Simulation summary

ligand-loss step Al(CH$_3$CH(CH$_2$)CH$_3$)3Br(ad) → Al(CH$_3$CH(CH$_2$)CH$_3$)2Br(ad) + CH$_3$CH(CH$_2$)CH$_3$(ad) on the Al-terminated Al$_3$Ti(110) slab by rev-vdW-DF2 (remark: this method puts whole depositions too far uphill) -> ΔE of reaction with adsorbates at infinite separation -0.30 eV
*CH$_3$CH(CH$_3$)CH$_3$ → *CH$_3$C(CH$_3$)CH$_3$ + *H over Ru(10$\bar{1}$1) by RPBE//rev-vdW-DF2 (remark: not checked against measurements) -> ΔE of reaction with adsorbates at infinite separation 0.45 eV
the reaction SiCl2* → SiCl* + Cl* on Mo(110) precovered with 14.3 Si per nm², 1.12 nm² cell by optB88-vdW//rev-vdW-DF2 (remark: not checked against measurements; the surface itself rearranges; the layer rearranges into a higher form than its reference, and a lower one may exist) -> ΔE of reaction with adsorbates at infinite separation 0.02 eV
the reaction Ti(CH3CH(CH3)O)2* → Ti(CH3CH(CH3)O)* + CH3CH(CH3)O* on N/Ti-terminated TiN(100) by rev-vdW-DF2 (remark: this method puts whole depositions too far uphill) -> ΔE of reaction with adsorbates at infinite separation 1.86 eV
amorphous SiO$_2$ with 4.1×10¹⁴ OH/cm², reaction O-H* + RuCp2 → O-Ru(C5H5)* + CpH (RuCp2 = bis(cyclopentadienyl)ruthenium) at a full inhibitor layer of butylphosphonic acid (bound by BuPO3H2 + OH* → PC4H10O3* + H2O; 3.4 per nm²), less one molecule per cell,, supercell area of 1.45 nm² by optB88-vdW//r²SCAN+rVV10 (remark: not checked against measurements; one patch of a glass that a learned potential made; the slab has a lower form) -> ΔE$_{rxn}$ (separated reactants → adsorbed products) 0.31 eV
surface reaction CH$_2$CHCHCHO(ads) + O(ads) → CH$_2$CHCHCO(ads) + OH(ads) on Rh(211) by RPBE//rev-vdW-DF2 (remark: not checked against measurements) -> ΔE of reaction with adsorbates at infinite separation 0.32 eV
bare Cu(111), reaction Ru(EtCp)2 → C14H17Ru* + H* (by C-H scission; Ru(EtCp)2 = bis(ethylcyclopentadienyl)ruthenium) at a full inhibitor layer of methanethiol (bound by MeSH → CH3S* + ½ H2; 6.1 per nm²), less one molecule per cell,, 1.48 nm² cell by rev-vdW-DF2//r²SCAN+rVV10 (remark: not checked against measurements; the inhibitors move aside, over an unknown barrier) -> ΔE$_{rxn}$ (separated reactants → adsorbed products) 0.59 eV
F-terminated Si(100)-(2×1), one F per dimer atom, etch step (*Si)SiF3 + *Si-F → *Si + *Si + SiF4(g) (SiF4 leaving, with a neighbour's F; once the site has reacted with 2 F2), cell area 1.18 nm² by rev-vdW-DF2//r²SCAN+rVV10 (remark: r2SCAN+rVV10 missed its lab check on desorption) -> ΔE$_{rxn}$ including desorption of the products 0.60 eV, desorption energy (E$_{des}$) of the gas-phase product 0.31 eV